First-principles data

Hf₃MoN₆ (No. 206)
functional: r²SCANh
magnetic moment: 0.0 μB per atom

NbWCN (No. 25)
functional: DFT-r2SCAN
magnetic moment: 0.0 μB per atom

LaCo₂As₃ (No. 4)
functional: r²SCAN+rVV10
remark: the magnetic order is undecided
magnetic moment: 0.1 μB per atom

cubic double perovskite Ba₂CaMoO₆
functional: DFT-r2SCAN
magnetic moment: 0.0 μB per atom

Zn₃BN₃ (No. 159)
functional: DFT-r2SCAN
magnetic moment: 0.0 μB per atom

RuWO4N (Cc)
functional: r²SCAN+rVV10
magnetic moment: 0.0 μB per atom

Y₂Co₂Se₅ (No. 8)
functional: r²SCAN+rVV10
magnetic moment: 0.0 μB per atom

NiPtS2 (P1)
functional: r²SCAN+rVV10
magnetic moment: 0.0 μB per atom